Calculated properties

RhAs on Si(001) by r2SCAN with HSE06 band edges (remark: this method failed its lab check) → n-type Schottky barrier height 0.63 eV, p-type Schottky barrier height 0.49 eV
tetragonal Ni3P(110) on a tetragonal BaHI(001) substrate by r2SCAN+rVV10 with HSE06 band edges (remark: this method failed a lab check: a barrier's change between two metals on one substrate) → n-type Schottky barrier height 1.60 eV, p-type Schottky barrier height 1.89 eV